1. MoReSe4 (#8), sheet, 1-layer-thick film: r2SCAN (remark: doubtful: it includes the strain energy of another functional's geometry) formation enthalpy -0.43 eV per atom
2. LaBr2Cl (#6): PET-OMat-S (machine-learned potential) formation enthalpy -2.33 eV per atom
3. LiRuIn2 (#225): PBEsol formation enthalpy -0.16 eV per atom
4. Sc3AlN4 (#47): PBEsol formation enthalpy -2.10 eV per atom
5. 2H-tungsten ditelluride, sheet, 1-layer-thick film: rev-vdW-DF2 formation enthalpy 0.06 eV per atom
6. LuCoMnSi2 (#119): PET-OMat-S (machine-learned potential) formation enthalpy -0.70 eV per atom
7. SiGeC14 (#44): PET-OMat-S (machine-learned potential) formation enthalpy 0.54 eV per atom
8. HfZr2Si3N8 (Pm): r2SCAN+D3(BJ) (remark: doubtful: it includes the strain energy of another functional's geometry) formation enthalpy -1.24 eV per atom
9. Na6ZnGa2 (#12): r2SCAN+D3(BJ) (remark: doubtful: it includes the strain energy of another functional's geometry) formation enthalpy -0.04 eV per atom
10. RhCo (P-6m2): MACE-MPA-0 (machine-learned potential) formation enthalpy 0.05 eV per atom
11. beta-PbO (Pbcm): PBE+D3 formation enthalpy -1.10 eV per atom [measured: formation enthalpy -218 kJ/mol (298 K, yellow form)]
12. RuNi3 (#59): PBEsol formation enthalpy 0.12 eV per atom
13. GeSnO4 (#47): PBE (remark: doubtful: it includes the strain energy of another functional's geometry) formation enthalpy -1.54 eV per atom
14. Ga2AlSbAs2 (#44): LAK (remark: doubtful: it includes the strain energy of another functional's geometry) formation enthalpy -0.38 eV per atom
15. Fe2Co (Fmmm): r2SCAN (remark: doubtful: it includes the strain energy of another functional's geometry) formation enthalpy -0.10 eV per atom
16. CaMgO4 (#14): PBEsol formation enthalpy -1.87 eV per atom